Formula	Symmetry	Case	Functional	Remark	Result
ScTiRh	P4/nmm, No. 129	same cell size and shape as ScTiCu	HISS	-	density of states within about 0.2 eV of the Fermi level 0.327 states/eV per atom
L12 PtNi3	Pm-3m	+2% biaxial strain in the (110) plane	hybrid DFT (HSE06)	doubtful: the cells may be in different spin or electronic states, so their differences needn't come from the stated change	density of states within about 0.2 eV of the Fermi level 0.351 states/eV per atom; spin polarisation near the Fermi level -60.87 %; largest spin moment on one atom 1.237 μB; energy relative to the unstrained cell -62.79 meV/atom; mean in-plane stress, positive in tension 5.219 GPa
Ta2NbWRu2	Cmmm, No. 65	+3% axial strain in the [001] direction	optB88-vdW	-	density of states within about 0.2 eV of the Fermi level 0.679 states/eV per atom
VNi5	P-62m, No. 189	-	LDA (VWN)	-	density of states within about 0.2 eV of the Fermi level 1.063 states/eV per atom
IrO2	P42/mnm	+2% uniaxial strain along [100], other dimensions held	DFT (PBEsol)	-	density of states within about 0.2 eV of the Fermi level 0.492 states/eV per atom; energy relative to the unstrained cell 4.356 meV/atom; uniaxial stress, positive in tension 6.510 GPa
Mg2TiZn6	P6/mmm, No. 191	-	hybrid DFT (HSE06)	-	density of states within about 0.2 eV of the Fermi level 0.459 states/eV per atom
Nd3SnN	Pm-3m	-	hybrid DFT (HSE06)	-	density of states within about 0.2 eV of the Fermi level 0.465 states/eV per atom; spin polarisation near the Fermi level 17.12 %; largest spin moment on one atom 2.970 μB
BaAu2Si	Pmmn, No. 59	-	r2SCAN+rVV10	-	density of states within about 0.2 eV of the Fermi level 0.479 states/eV per atom
V4GaSiN2	P-6m2, No. 187	-	TM	-	density of states within about 0.2 eV of the Fermi level 0.839 states/eV per atom
LaScPt2	Amm2, No. 38	same cell size and shape as LaYPt2	optB86b-vdW	-	density of states within about 0.2 eV of the Fermi level 0.776 states/eV per atom; mean Fermi velocity 3.730 10⁵ m/s
Ca3InN	Pm-3m, No. 221	-	hybrid DFT (HSE06)	-	density of states within about 0.2 eV of the Fermi level 0.495 states/eV per atom
Ga2AlP2Bi	Imm2, No. 44	-	PBEsol+D3(BJ)	-	density of states within about 0.2 eV of the Fermi level 0.021 states/eV per atom
LaRh2B2O	I4/mmm, No. 139	-	DFT (PBEsol)	-	density of states within about 0.2 eV of the Fermi level 0.359 states/eV per atom; shear modulus (Hill average) 97.07 GPa; Young's modulus (Hill average) 251.9 GPa; elastic constant C11 315.2 GPa; elastic constant C12 167.2 GPa; elastic constant C13 145.3 GPa
Pb2Fe2OS2F2	I4/mmm	at 2 GPa	AM05	-	density of states within about 0.2 eV of the Fermi level 0.487 states/eV per atom; spin polarisation near the Fermi level -50.34 %; largest spin moment on one atom 3.296 μB
LiMgPtAs	F-43m	on the lattice of LiMgPtSb	DFT (r2SCAN)	-	density of states within about 0.2 eV of the Fermi level 0.160 states/eV per atom; mean Fermi velocity 6.267 10⁵ m/s
HfWZr2C4	Pmmm, No. 47	same cell size and shape as HfWTi2C4	optB88-vdW	-	density of states within about 0.2 eV of the Fermi level 0.301 states/eV per atom
BaZnAlSi2	I-4m2, No. 119	-	DFT (r2SCAN)	-	density of states within about 0.2 eV of the Fermi level 0.372 states/eV per atom; Drude plasma energy (mean over directions) 4.197 eV; Drude plasma energy (in the basal plane) 4.511 eV; Drude plasma energy (along c) 3.487 eV; resistivity times mean free path, ρλ (mean over directions) 18.88 10⁻¹⁶ Ω m²; resistivity times mean free path, ρλ (in the basal plane) 17.86 10⁻¹⁶ Ω m²
Nb3Ru	Immm, No. 71	-	DFT (r2SCAN)	-	density of states within about 0.2 eV of the Fermi level 0.584 states/eV per atom; mean Fermi velocity 5.568 10⁵ m/s
LaIr	R-3m, No. 166	-	DFT (PBEsol)	-	density of states within about 0.2 eV of the Fermi level 0.914 states/eV per atom
CaCdGe	P4/nmm, No. 129	same cell size and shape as CaMgGe	hybrid DFT (HSE06)	-	density of states within about 0.2 eV of the Fermi level 0.133 states/eV per atom
NiCuTe	F-43m, No. 216	biaxially strained by -1% in the (001) plane	optB86b-vdW	-	density of states within about 0.2 eV of the Fermi level 0.523 states/eV per atom; mean Fermi velocity 5.820 10⁵ m/s; energy relative to the unstrained cell 1.070 meV/atom; mean in-plane stress, positive in tension -0.864 GPa
RhCu2Ga	P4/mmm	+1% uniaxial strain along [110]	DFT (r2SCAN)	-	density of states within about 0.2 eV of the Fermi level 0.218 states/eV per atom; mean Fermi velocity 6.932 10⁵ m/s; energy relative to the unstrained cell 1.001 meV/atom; uniaxial stress, positive in tension 2.443 GPa
Ba2CuZn	R3m, No. 160	-	MS-PBEl	-	density of states within about 0.2 eV of the Fermi level 0.842 states/eV per atom; mean Fermi velocity 3.844 10⁵ m/s
YHfAs	P4/nmm, No. 129	-	DFT (PBEsol)	-	density of states within about 0.2 eV of the Fermi level 0.786 states/eV per atom; shear modulus (Hill average) 56.62 GPa; Young's modulus (Hill average) 143.8 GPa; elastic constant C11 152.7 GPa; elastic constant C12 97.72 GPa; elastic constant C13 59.82 GPa
HfSnTe4	P3m1, No. 156	-	HSE12+SOC	-	density of states within about 0.2 eV of the Fermi level 0.109 states/eV per atom
L12 TiPt3	-	-	DFT (PBEsol)	doubtful	density of states within about 0.2 eV of the Fermi level 0.453 states/eV per atom
Y3SbSe2	Immm, No. 71	same cell size and shape as Y3SbTe2	DFT (PBEsol)	-	density of states within about 0.2 eV of the Fermi level 0.511 states/eV per atom
Mo2AlRh	Cmmm	on the lattice of Mo2IrRh	MS-PBEl	-	density of states within about 0.2 eV of the Fermi level 0.708 states/eV per atom; mean Fermi velocity 3.875 10⁵ m/s
diniobium carbide (Nb2C)	P-3m1, No. 164	-3.6% axial strain in the [0001] direction	hybrid DFT (HSE06)	-	density of states within about 0.2 eV of the Fermi level 0.250 states/eV per atom; mean Fermi velocity 4.162 10⁵ m/s; energy relative to the unstrained cell 23.42 meV/atom; uniaxial stress, positive in tension -16.14 GPa
MgLa2InN	P4/mmm, No. 123	-	DFT (r2SCAN)	-	density of states within about 0.2 eV of the Fermi level 0.268 states/eV per atom
ScNbAs	P4/nmm, No. 129	-	optB88-vdW	-	density of states within about 0.2 eV of the Fermi level 0.618 states/eV per atom
TiAgZnAl	F-43m, No. 216	-	AM05	-	density of states within about 0.2 eV of the Fermi level 0.821 states/eV per atom; mean Fermi velocity 2.402 10⁵ m/s